Within DFT (LDA), tetragonal TiVC2(110) (P4/mmm, no. 123) (6.3 Å film) is found to have a density of states within about 0.2 eV of the Fermi energy of 0.272 states/eV per atom.
A film with its surfaces parallel to the (001) planes of hafnium(IV) oxide (HfO2) (about 10 Å thick, with S for the outermost O) was studied in DFT-PBE, where its IP equals 7.15 eV.